DFT results

* ordered GaP₀.₂₅As₀.₇₅ (P4̄m2, no. 115): r2SCAN Voigt–Reuss–Hill shear modulus 49.92 GPa, VRH Young's modulus 123.1 GPa, elastic constant C11 152.3 GPa, elastic constant C12 25.07 GPa, elastic constant C13 53.54 GPa
* TiVBr₆ (P3̄1m, no. 162): PET-OMat-S+D3(BJ) (machine-learned potential) Voigt–Reuss–Hill shear modulus 7.64 GPa, VRH Young's modulus 19.61 GPa, elastic constant C11 25.09 GPa, elastic constant C12 5.76 GPa, elastic constant C13 5.48 GPa, elastic constant C33 63.01 GPa
* ordered Sr₂Ge₀.₅Sn₀.₅ (R3̄m, no. 166): LDA Voigt–Reuss–Hill shear modulus 17.36 GPa, VRH Young's modulus 43.82 GPa, elastic constant C11 52.14 GPa, elastic constant C12 18.73 GPa, elastic constant C13 21.14 GPa
* In₃PAsSb (P3m1, no. 156): PET-OMAD-S (machine-learned potential) Voigt–Reuss–Hill shear modulus 22.40 GPa, VRH Young's modulus 58.72 GPa, elastic constant C11 84.97 GPa, elastic constant C12 36.03 GPa, elastic constant C13 31.81 GPa, elastic constant C33 95.54 GPa